DFT results

With r²SCAN+rVV10, we obtain for rubidium silver vanadium selenide (Rb2AgVSe4) (space group Fddd) (at a temperature of 300 K) a lattice thermal conductivity of 0.43 W/(m K), an isotopically pure lattice thermal conductivity of 0.43 W/(m K), a lattice thermal conductivity in 100 nm grains of 0.38 W/(m K), a lattice thermal diffusivity of 0.33 mm²/s, an isochoric heat capacity of 1.31 MJ/(m³ K) and a heat capacity weighted anharmonic linewidth percent of frequency of 6.3.